Ba3SnBr2 [Immm] / PET-OMat-S (machine-learned potential) / volume 42.5 Å³/atom
LaCr2Si2 [I4/mmm], -0.8% uniaxial strain along [110] / DFT-PBEsol / magnetic moment 0.00 μB/atom
Mn6Cu2In [Immm] / DFT (r2SCAN) (remark: not the ground state; doubtful) / formation energy 0.54 eV/atom
Hf2Ni3CuGa2 [P3m1], uniaxial [0001] strain of +1.5%, laterally clamped / DFT (r2SCAN) / mean distance to the nearest neighbour 2.497 Å / shortest distance from Ni to its first shell of neighbours 2.408 Å / longest distance from Ni to its first shell of neighbours 2.755 Å